ReZr10Sb5 [I422] by DFT (r2SCAN) -> degree of current spin polarization (negative when minority-spin dominated) 0.0 %, smallest principal plasma frequency 1.53 eV, highest Drude plasma frequency along any direction 3.01 eV, resistivity–MFP product 28.1 10⁻¹⁶ Ω m², minimum ρλ over the transport axes 15.1 10⁻¹⁶ Ω m², ρλ along the worst axis 49.0 10⁻¹⁶ Ω m²
Ba5TlGe2 [I4/mcm] by DFT (r2SCAN) -> degree of current spin polarization (negative when minority-spin dominated) -9 %, smallest principal plasma frequency 0.95 eV, highest Drude plasma frequency along any direction 1.35 eV, resistivity–MFP product 91.3 10⁻¹⁶ Ω m², minimum ρλ over the transport axes 80.0 10⁻¹⁶ Ω m², ρλ along the worst axis 126.9 10⁻¹⁶ Ω m²
BiPdSr [Pnma] by DFT (r2SCAN) -> degree of current spin polarization (negative when minority-spin dominated) 0.0 %, smallest principal plasma frequency 2.48 eV, highest Drude plasma frequency along any direction 3.94 eV, resistivity–MFP product 22.0 10⁻¹⁶ Ω m², minimum ρλ over the transport axes 13.9 10⁻¹⁶ Ω m², ρλ along the worst axis 34.9 10⁻¹⁶ Ω m²
Cd2Th3C [P4132] by DFT (r2SCAN) -> degree of current spin polarization (negative when minority-spin dominated) 0.0 %, smallest principal plasma frequency 1.36 eV, highest Drude plasma frequency along any direction 1.36 eV, resistivity–MFP product 49.9 10⁻¹⁶ Ω m², minimum ρλ over the transport axes 49.9 10⁻¹⁶ Ω m², ρλ along the worst axis 49.9 10⁻¹⁶ Ω m²
Zr2P3S [P4mm] by DFT-PBEsol -> degree of current spin polarization (negative when minority-spin dominated) 0.0 %, plasma frequency anisotropy (ωp,max − ωp,min) 4.37 eV
CrB-type YGe [Cmcm] by DFT (r2SCAN) -> degree of current spin polarization (negative when minority-spin dominated) 0.0 %
TiCr2 [Fd-3m] by DFT (r2SCAN) -> degree of current spin polarization (negative when minority-spin dominated) 0.0 %, smallest principal plasma frequency 4.27 eV, highest Drude plasma frequency along any direction 4.27 eV, resistivity–MFP product 13.0 10⁻¹⁶ Ω m², minimum ρλ over the transport axes 13.0 10⁻¹⁶ Ω m², ρλ along the worst axis 13.0 10⁻¹⁶ Ω m²
NaGe6As6 [C2/m] by DFT (r2SCAN) -> degree of current spin polarization (negative when minority-spin dominated) 0.0 %, smallest principal plasma frequency 1.71 eV, highest Drude plasma frequency along any direction 3.30 eV, resistivity–MFP product 37.0 10⁻¹⁶ Ω m², minimum ρλ over the transport axes 22.9 10⁻¹⁶ Ω m², ρλ along the worst axis 67.1 10⁻¹⁶ Ω m²
TaRhP [Pnma] by DFT (r2SCAN) -> degree of current spin polarization (negative when minority-spin dominated) 0.0 %, smallest principal plasma frequency 3.07 eV, highest Drude plasma frequency along any direction 3.16 eV, resistivity–MFP product 16.3 10⁻¹⁶ Ω m², minimum ρλ over the transport axes 16.0 10⁻¹⁶ Ω m², ρλ along the worst axis 16.5 10⁻¹⁶ Ω m²
SnMgY [Pnma] by DFT (r2SCAN) -> degree of current spin polarization (negative when minority-spin dominated) 16 %, smallest principal plasma frequency 2.16 eV, highest Drude plasma frequency along any direction 3.06 eV, resistivity–MFP product 28.2 10⁻¹⁶ Ω m², minimum ρλ over the transport axes 23.8 10⁻¹⁶ Ω m², ρλ along the worst axis 38.6 10⁻¹⁶ Ω m²
Nb2PTe2 [R-3m] by r2SCAN+rVV10 -> degree of current spin polarization (negative when minority-spin dominated) 0.0 %, Fermi velocity (RMS average) 4.98 10⁵ m/s, smallest principal plasma frequency 0.70 eV, resistivity–MFP product 22.0 10⁻¹⁶ Ω m², minimum ρλ over the transport axes 14.9 10⁻¹⁶ Ω m², ρλ along the worst axis 457.1 10⁻¹⁶ Ω m²
BiNbS2 [P-6m2] by r2SCAN+rVV10 -> degree of current spin polarization (negative when minority-spin dominated) 0.0 %